Compound	Symmetry	System	Functional	Remark	Result
a 4-layer stack of H-MoTe2 in AbA BcB AbA BcB stacking	-	sites lettered from the bottom, anions in capitals	LDA	not checked against measurements	lattice constant a (taken from the isolated layer and kept fixed) 3.465 Å; electrostatic potential difference (vacuum above minus vacuum below) -70.3 mV; 2D electric polarization along the upward surface normal -0.622 pC/m
gaseous [InBr3]2	-	name: indium tribromide dimer	B2GP-PLYP-D3(BJ)//ωB97X-D3(BJ)	not checked against measurements	vertical ionization potential 10.69 eV; adiabatic ionisation energy to the rearranged cation 9.64 eV; EA_v 1.55 eV; electron affinity E(optimized neutral) − E(optimized anion) 2.70 eV; vertical detachment energy (VDE) of the anion 4.12 eV
gaseous Nb(OEt)3	-	name: triethoxoniobium	ωB97X-D3(BJ)	-	central atom–ligand distance d(Nb–O) 1.855 Å; ∠O–Nb–O 120 °
outward diffusion of N at the Mo(111) surface	-	1.9 N atoms/nm², from its most stable site up to 2.15 Å deep to that on the surface	rev-vdW-DF2	-	overall barrier height excluding zero-point energy 1.36 eV; zero-point energy correction to the barrier -0.02 eV; ν$_0$(300 °C) 6.7e+12 s⁻¹
amorphous HfO$_2$ film surface with an areal OH density of 6.7/nm²	-	reaction triazole → C2H2N3* + H* (by N-H scission; triazole = 1,2,4-triazole), cell footprint 1.19 nm², gas pressure set to 10 Pa	transition-state theory on r2SCAN+rVV10	this method missed its lab check on sticking probabilities; one patch of a glass that a learned potential made; the product can fall back, so it assumes a further step that takes 1 s; with estimated vibrations	log10 of the net rate per site in s⁻¹ at 150 °C, for this reaction in the absence of competing ones -3.5; log10 of the net rate per site in s⁻¹ at 250 °C, for this reaction in the absence of competing ones -3.0; log10 of the net rate per site in s⁻¹ at 350 °C, for this reaction in the absence of competing ones -4.2; log10 of the net rate per site in s⁻¹ at 450 °C, for this reaction in the absence of competing ones -5.5
sulfur–bromine neutral-atom pair in isolation	-	lowest state found, referenced to the free atoms	scalar-relativistic LDA	not checked against measurements	V(r = 0.2 Å) 10437.1 eV; V(r = 0.25 Å) 6417.0 eV; V(r = 0.3 Å) 4160.3 eV; V(r = 0.35 Å) 2841.4 eV; V(r = 0.4 Å) 2033.6 eV; V(r = 0.45 Å) 1503.6 eV
clean Si(111)-2×2 with adatoms	-	band of the antisymmetric B-H stretch of BH2 bonded to Si (one mode per cell) at the reacting site after the step BH3(g) → BH2* + H* (at an adatom and the nearest rest atom (bare Si and bare Si)), 1.5 nm² cell	r2SCAN+rVV10	not checked against measurements; this method's intensities are noisy on Si and Ge, and weak ones by twofold or more; the product may have lower forms	infrared intensity I$_⊥$ (per cell, field perpendicular to the surface plane) 0.0 km/mol
a-InGaZnO$_4$ (cooled at 270 K/ps) with interstitial O	-	at a site where it rests at charge 0 as a peroxide ion, with O bonded to Zn at 2.02 Å, Ga at 2.06 Å, and O bonded to Ga at 1.98 Å, Zn at 2.03 Å	HSE06	a learned potential made the glass; not checked against measurements, and a related check on crystals missed; the RPA puts such levels lower in energy; one site in one model; includes a lasting rearrangement of the glass	E$_{CBM}$ - E(0/2-) 1.22 eV
amorphous 1:3:6 indium-gallium-zinc oxide	-	O atom (bonded to 4 Zn; 2.87 Å from the defect) at interstitial H (charge +1; as a hydroxyl; nearest metals Zn at 2.4 Å, Zn at 2.5 Å, Zn at 2.6 Å, Zn at 2.8 Å and Zn at 2.9 Å)	r2SCAN	such values missed their lab check; a learned potential made the glass; includes a lasting rearrangement of the glass	¹⁷O quadrupole coupling C_Q (eQV_zz/h) 1.63 MHz; asymmetry η$_Q$ of the quadrupole coupling tensor 0.73
Ga$_2$O$_3$ with an amorphous structure	-	Ga atom (bonded to 4 O; 3.92 Å from the defect) at an O vacancy (charge 0; the missing O was bonded to 4 Ga; nearest metals Ga at 1.5 Å, Ga at 1.8 Å, Ga at 2.3 Å, Ga at 2.3 Å and Ga at 3.4 Å)	LAK on r2SCAN geometries	such values missed their lab check; a learned potential made the glass	C_Q(⁷¹Ga) -17.8 MHz
the gas-phase reaction Al(CH3CH(CH2)CH3)2Cl → Al(CH3CH(CH2)CH3)Cl + CH3CH(CH2)CH3	-	-	a collision-limit estimate on CCSD(T)//PBE0-D3(BJ) with Lindemann falloff	not checked against measurements	common logarithm of an upper bound to k in s⁻¹ at 300 °C, N$_2$ bath gas at 100 Pa -9.6
4H-SiC	P63mc	interstitial Ta, net spin 1 μB at charge +2 and 0 μB at charge +1	r2SCAN + one-dimensional multiphonon theory with HSE06 coupling	from an extrapolated curve; other routes probably dominate; such values missed their lab check badly, and real capture can be far faster	direct nonradiative multiphonon hole capture cross section at T = 300 K, initial charge state +1 1.1e-22 cm²